Computed values

formula & space group & case & method & theoretical bandgap energy [eV] & measured \\
\hline
thortveitite-type Mg₂As₂O₇ (110) & No. 12 & 15.5-Å-thick slab & DFT-PBEsol & 3.18 & - \\
ordered Mg₀.₄Cd₀.₂Hg₀.₄S₀.₄Te₀.₆ (010) & No. 8 & 4.4-Å-thick slab & DFT-PBE & 2.28 & - \\
ZnSiN2 & R-3m & (11-20) surface, 4.2 Å film & RPBE & 0.00 & - \\
ordered Ge₀.₅Si₀.₅O₂ & No. 31 & - & PBE+D3 & 2.89 & - \\
LaYAl₄ & No. 119 & - & DFT-PBEsol & 0.00 & - \\
In₂AlSb₃ (112̄0) & No. 156 & 9.1-Å-thick slab & HSE06@PBE & 1.34 & - \\
In2AlGaP2As2 & Fmm2 & - & DFT (LDA) & 0.74 & - \\
Cs3BrI2 & Cmmm & (100) surface, 6.3 Å film & DFT-PBEsol & 3.43 & - \\
ordered Mg₀.₅Zn₀.₅Ge₀.₅Si₀.₅O₃ & No. 146 & - & PBE+D3(BJ) & 3.36 & - \\
Al2CO & P-6m2 & (11-20) surface, 6.9 Å film & HSE06@PBE & 3.30 & - \\
SnO₂ & No. 164 & 2D slab, layer count 2 & PBE+D3(BJ) & 2.25 & SnO2 (P42/mnm): band gap 3.6 eV (n-type) \\
ordered InP₀.₆Sb₀.₄ (112̄0) & No. 160 & 6.5-Å-thick slab & PBE0 & 1.67 & - \\
ordered Ga₀.₄Al₀.₆As (100) & No. 119 & 8.1-Å-thick slab & DFT-PBE & 1.13 & - \\
HfTiNbN3 & Imm2 & (010) surface, 4.4 Å film & vdW-DF & 0.00 & - \\
TiNiGe₂ (100) & No. 31 & 7.7-Å-thick slab & PW91 & 0.00 & - \\
InGaSe2 & Cm & sheet, 4 layers & HSE06@PBE & 1.65 & - \\
spinel ZnRh₂O₄ & - & - & LDA (VWN) & 0.72 & band gap 2.2 eV (spinel, approximate value) \\
rock salt CaSe & - & - & GW (G0W0@PBE) & 3.48 & band gap 3.85 eV (NaCl structure, 2 K, indirect, X-Gamma) \\
HP3-SiS₂ (110) & - & 13.6-Å-thick slab & DFT-PBEsol & 2.38 & - \\
Sn₂Si₅C₅ & No. 8 & - & DFT-r2SCAN & 0.00 & - \\
ordered Ga₀.₂Al₀.₈As₀.₂Sb₀.₈ (010) & No. 1 & 6.5-Å-thick slab & HSE06@PBE & 0.65 & - \\
ordered MoS₀.₅SeTe₀.₅ & No. 11 & - & HSE06@PBE & 1.37 & - \\
GeSi₅ & No. 156 & - & PBE0@PBE & 1.74 & - \\
KTl₂Bi₃S₆ & No. 12 & - & PBE0 & 2.10 & - \\
hcp Pd & - & - & DFT (LDA) & 0.00 & Pd (Fm-3m): band gap 0 eV (a metal, no gap) \\
RuIr & Pmmn & (001) surface, 4.7 Å film & rev-vdW-DF2 & 0.00 & - \\
NaHfGa8 & C2/m & (010) surface, 9.0 Å film & DFT-PBEsol & 0.00 & - \\
Sb4SeTe5 & P2/m & - & HSEsol & 0.27 & - \\
CdAl₄ & No. 166 & - & DFT-PBE & 0.00 & - \\
InAlAsSb & R3m & (11-20) surface, 4.4 Å film & DFT-PBEsol & 1.48 & - \\
NiAs & No. 36 & - & DFT-r2SCAN & 0.00 & NiAs (niccolite, P63/mmc): band gap 0 eV (metallic, no gap) \\
SnGe₂SeTe₂ & No. 8 & - & HSE06@PBE & 0.49 & - \\